Computed values

With rev-vdW-DF2, we obtain for the gold silver bromide AuAgBr5 [C2/m] (-0.8% biaxial strain in the (100) plane) a density of states within about 0.2 eV of the Fermi energy of 0.386 states/eV per atom, an E_strain of 0.683 meV per atom and a ⟨σ∥⟩ (tension positive) of -0.419 GPa.

With PBEsol, we obtain for A15 Ti3Au a density of states within about 0.2 eV of the Fermi energy of 0.952 states/eV per atom.